[r2SCAN meta-GGA] Mn3C2 [R-3c], interstitial N: total magnetic moment of the cell with one extra N atom relative to the pristine cell = -3.18 μ_B